Simulation summary

| crystal | symmetry | system | method | remark | result |
|---|---|---|---|---|---|
| Cu₄Hf₃Si₂ | P6̄2m | fluorine in an interstitial position (Fᵢ) | r²SCAN | - | binding energy of one added F atom 1.73 eV; volume that one added F atom takes up 11.1 Å³; change of the cell's net moment with one F atom added 0.00 μB |
| Bi₂SrZn | I4/mmm | fluorine in an interstitial position (Fᵢ) | r2SCAN+rVV10 | - | binding energy of one added F atom 3.59 eV; volume that one added F atom takes up 25.2 Å³; change of the cell's net moment with one F atom added 0.53 μB |
| In₂NTi₂ | R3̄m | fluorine in an interstitial position (Fᵢ) | r²SCAN | - | binding energy of one added F atom 2.83 eV; volume that one added F atom takes up 8.5 Å³; change of the cell's net moment with one F atom added 0.00 μB |
| AlHf₄N₃ | P6₃/mmc | fluorine in an interstitial position (Fᵢ) | r²SCAN | - | binding energy of one added F atom 3.18 eV; volume that one added F atom takes up 4.1 Å³; change of the cell's net moment with one F atom added 0.00 μB |
| Hf4SiN3 | P63/mmc | interstitial F | r²SCAN | with the framework broken | binding energy of one added F atom 3.05 eV |
| Cu₁₃Ge₂ | P1̄ | fluorine in an interstitial position (Fᵢ) | r²SCAN | - | binding energy of one added F atom 0.63 eV; volume that one added F atom takes up 16.1 Å³; change of the cell's net moment with one F atom added 0.00 μB |
| La9Ni5O19 | Fmm2 | interstitial F | r2SCAN+U | may include the filling of a band | binding energy of one added F atom 3.73 eV |
| FeNi₇ | Fm3̄m | fluorine in an interstitial position (Fᵢ) | r²SCAN | - | binding energy of one added F atom -1.02 eV; volume that one added F atom takes up 15.2 Å³; change of the cell's net moment with one F atom added 0.84 μB |